DFT results

Q: What does r2SCAN with HSE06 band edges give for O on Bi's site in Hf3Ni4Bi4 (I-42m) (site 4c at 0 0.5 0) (remark: further charges may be stable)?
A: The charge-state transition level (-/0) referenced to the VBM is 0.39 eV and the charge-state transition level (-/0) under the CBM is 0.17 eV.

Q: What does r2SCAN give for a Ca–vacancy defect pair (Ca_Al–V_Al) in corundum (Al2O3) (remark: Ca_Al–v_Al(+2) can rearrange into a lower defect; the host may rearrange around Ca_Al–v_Al(+2); Ca_Al–v_Al(+1) can rearrange into a lower defect; a lower state of Ca_Al–v_Al(+1) may be missing; Ca_Al–v_Al can rearrange into a lower defect)?
A: The charge-state transition level (+/2+) referenced to the VBM is -0.56 eV.

Q: What does HSE06 give for a N atom occupying an O lattice site in W2O11P2 (Pnma) (4c position, (x, y, z) = (0.49, 0.25, 0.11))?
A: The charge-state transition level (2+/3+) referenced to the VBM is 0.82 eV, the charge-state transition level (2+/3+) under the CBM is 3.14 eV, the charge-state transition level (+/2+) referenced to the VBM is 1.95 eV, the charge-state transition level (+/2+) under the CBM is 2.01 eV, the charge-state transition level (-/+) referenced to the VBM is 2.19 eV and the charge-state transition level (-/+) under the CBM is 1.77 eV.

Q: What does PBE0 give for W on Hf's site next to a vacancy of Hf in monoclinic HfO2 (P21/c) (remark: W_Hf–v_Hf(-4) may not be converged; W_Hf–v_Hf can rearrange into a lower defect)?
A: The charge-state transition level (4-/3-) referenced to the VBM is 5.03 eV.

Q: What does r2SCAN with HSE06 band edges give for a Si atom occupying a vanadium lattice site in VNaO2F2 (P21)?
A: The charge-state transition level (-/0) referenced to the VBM is 2.73 eV and the charge-state transition level (-/0) under the CBM is 1.13 eV.

Task: estimate the r2SCAN+rVV10 with HSE06 band edges result for Mg on In's site in In3AlSb4 (I-42m) (site 2a at 0 0 0).
Answer: charge-state transition level (-/0) referenced to the VBM 0.02 eV and charge-state transition level (-/0) under the CBM 0.81 eV

Q: What does r2SCAN with HSE06 band edges give for an O atom occupying a F lattice site in Sr2TeF2 (I4/mmm)?
A: The charge-state transition level (-/0) referenced to the VBM is 0.07 eV and the charge-state transition level (-/0) under the CBM is 3.05 eV.

Q: What does HSE06 give for a native O interstitial in Bi6HfO16P2 (C2) (remark: further charges may be stable)?
A: The charge-state transition level (0/2+) referenced to the VBM is 1.10 eV, the charge-state transition level (0/2+) under the CBM is 3.02 eV, the charge-state transition level (-/0) referenced to the VBM is 1.50 eV, the charge-state transition level (-/0) under the CBM is 2.62 eV, the charge-state transition level (2-/-) referenced to the VBM is 1.63 eV and the charge-state transition level (2-/-) under the CBM is 2.49 eV.

Q: What does DD-RSH-CAM give for interstitial O in CsAgO (I4/mmm) (remark: further charges may be stable)?
A: The charge-state transition level (-/0) referenced to the VBM is 2.36 eV and the charge-state transition level (-/0) under the CBM is 1.94 eV.

Task: estimate the HSE06 result for a F atom occupying an O lattice site in Te2O5 (P21) (Wyckoff site 2a, x = 0.12, y = 0.35, z = 0.49).
Answer: charge-state transition level (-/+) referenced to the VBM 2.55 eV and charge-state transition level (-/+) under the CBM 0.62 eV

Q: What does HSE06 give for a F atom occupying a Se lattice site in InBa2SbSe5 (Cmc21) (Wyckoff site 4a, x = 0, y = 0.28, z = 0.03) (remark: further charges may be stable; By its imaginary polar vibration the perfect crystal would distort at 0 K, and these numbers are for the undistorted form)?
A: The charge-state transition level (-/+) referenced to the VBM is 1.41 eV and the charge-state transition level (-/+) under the CBM is 0.07 eV.

Q: What does HSE06 give for a B–Ga defect pair (B_Ga–Ga_As) in cubic GaAs (remark: B_Ga–Ga_As can rearrange into a lower defect; at or just beyond a band edge in HSE06)?
A: The charge-state transition level (+/2+) referenced to the VBM is -0.08 eV and the charge-state transition level (+/2+) under the CBM is 1.43 eV.

Q: What does DD-RSH-CAM give for Ge on Mg's site in Mg2GeS4 (Pnma) (site 4a at 0 0 0) (remark: further charges may be stable)?
A: The charge-state transition level (+/2+) referenced to the VBM is 1.44 eV, the charge-state transition level (+/2+) under the CBM is 2.82 eV, the charge-state transition level (0/+) referenced to the VBM is 1.68 eV and the charge-state transition level (0/+) under the CBM is 2.58 eV.

Q: What does HSE06 give for the Ge vacancy in Ga2SrGe2O8 (P21/c) (4e (0.44, 0.7, 0.06)) (remark: further charges may be stable)?
A: The charge-state transition level (2-/0) referenced to the VBM is 3.26 eV, the charge-state transition level (2-/0) under the CBM is 1.88 eV, the charge-state transition level (4-/2-) referenced to the VBM is 4.19 eV and the charge-state transition level (4-/2-) under the CBM is 0.96 eV.

Task: estimate the r2SCAN with HSE06 band edges result for the In vacancy in In2S3 (I41/amd) (8e (0, 0.25, 0.2)).
Answer: charge-state transition level (+/3+) referenced to the VBM 0.81 eV, charge-state transition level (+/3+) under the CBM 1.06 eV, charge-state transition level (3-/+) referenced to the VBM 1.15 eV and charge-state transition level (3-/+) under the CBM 0.71 eV

Task: estimate the r2SCAN with HSE06 band edges result for a Sc atom occupying a Ca lattice site in fluorite CaF2.
Answer: charge-state transition level (0/+) referenced to the VBM 7.59 eV, charge-state transition level (0/+) under the CBM 1.86 eV, charge-state transition level (-/0) referenced to the VBM 9.39 eV and charge-state transition level (-/0) under the CBM 0.06 eV